Sc2TiO5 [Cmc21] was studied in r2SCAN, for one domain at 0 K, where its size of the longitudinal piezoelectric coefficient d along c equals 0.0 pC/N.
Ag2MnGeS4 [I-4] was studied in r2SCAN, for one domain at 0 K, where its size of the longitudinal piezoelectric coefficient d along c equals 0.0 pC/N.
Within r2SCAN, for one domain at 0 K, Y3TaO7 [C2221] is found to have a size of the longitudinal piezoelectric coefficient d along c of 0.0 pC/N.
Within r2SCAN+rVV10, for one domain at 0 K, chromium tantalate (CrTaO4) [I41md] is found to have a size of the longitudinal piezoelectric coefficient d along c of 1.1 pC/N.
Ca3CdTe4 [P-43m] was studied in r2SCAN, for one domain at 0 K, where its size of the longitudinal piezoelectric coefficient d along c equals 0.0 pC/N.
MgGa2SnN4 [Pmn21] was studied in r2SCAN, for one domain at 0 K, where its size of the longitudinal piezoelectric coefficient d along c equals 5.1 pC/N.
Within r2SCAN+rVV10, for one domain at 0 K, Mg3ZnTe4 [P-43m] is found to have a size of the longitudinal piezoelectric coefficient d along c of 0.0 pC/N.
wurtz-stannite Li2CdGeO4 was studied in r2SCAN, for one domain at 0 K, where its size of the longitudinal piezoelectric coefficient d along c equals 11.8 pC/N.
ordered Hg0.25Zn0.75Te [Pmn21] was studied in r2SCAN+rVV10, for one domain at 0 K, where its size of the longitudinal piezoelectric coefficient d along c equals 0.1 pC/N.
Within r2SCAN+U, for one domain at 0 K, Li2FeSiO4 [Pmn21] is found to have a size of the longitudinal piezoelectric coefficient d along c of 11.1 pC/N.
Within r2SCAN, for one domain at 0 K, BaLaGa3O7 [Cmm2] is found to have a size of the longitudinal piezoelectric coefficient d along c of 1.8 pC/N.
Within r2SCAN+U, for one domain at 0 K, melilite-type Ba2CoSi2O7 is found to have a size of the longitudinal piezoelectric coefficient d along c of 0.0 pC/N.